First-principles data

According to r2SCAN, a Zn atom (bonded to 4 O; 3.08 Å from the defect) at an O vacancy (charge 0; the missing O was bonded to 2 In and 1 Zn; nearest metals Zn at 1.7 Å, In at 1.9 Å, In at 2.4 Å, Zn at 2.9 Å and Zn at 3.1 Å) in amorphous InGaZnO₄ generated with a cooling rate of 270 K/ps (remark: not checked against measurements; a learned potential made the glass; with the core hole its sign may differ) has an initial-state Zn 1s core-level shift (CLS) from the mean Zn binding energy in the defect-free film of 0.26 eV and an initial-state zinc 1s core-electron binding energy minus that of the same atom without the defect of 0.10 eV.